In5Ga2P5As2 (space group No. 8), neutral gallium antisite on the indium site (Ga_In) (site 3 of 5), periodic cell with 42 atoms; LDA; theoretical energy of the lowest unoccupied state relative to the highest occupied state 0.059 eV